Simulation summary

| Compound | Symmetry | System | Theory | Result |
|---|---|---|---|---|
| ordered Hf<sub>0.5</sub>Ti<sub>1.5</sub>N | No. 38 | (010) facet, d<sub>slab</sub> = 6.9 Å | PBEsol | density of states within about 0.2 eV of the Fermi level 0.840 states/eV per atom |
| L12 TiCo3 | Pm-3m | (111) surface, 10.2 Å film | PBEsol | density of states within about 0.2 eV of the Fermi level 1.181 states/eV per atom; spin polarisation near the Fermi level -53.65 %; largest spin moment on one atom 1.298 μB |